Calculated properties

PBEsol gives Ag2MgSiS3Se (space group Cm) a Θ<sub>D</sub> (elastic) of 241.6 K.